Calculated properties

We ran optB88-vdW//r²SCAN+rVV10 on HfCl4 adsorbed on a full inhibitor layer of benzenethiol (bound by PhSH → C6H5S* + ½ H2; 1.9 per nm²) on bare Ru(0001) (1.57 nm² cell) (remark: not checked against measurements) and found that its molecular adsorption energy (negative if bound) is -0.90 eV.